DFT results

formula, space group, system, functional, result, measured
chalcopyrite As2MgSi, -, -, DFT-PBEsol, formation energy -0.29 eV per atom, -
tetragonal ordered MgSe0.5Te0.5, No. 122, -, PET-OMat-S+D3(BJ) (machine-learned potential), volume 29.2 Å³ per atom, -
full-Heusler AlCo2Cr, -, "+2% biaxial strain in the (001) plane, other dimensions held", DFT-HSE06, magnetic moment 1.35 μB per atom, unstrained AlCo2Cr (Fm-3m): saturation moment per atom 0.388 μB
YNiCu, P-6m2, -, HISS, density of states within about 0.2 eV of the Fermi level 0.470 states/eV per atom; mean Fermi velocity 5.600 10⁵ m/s, -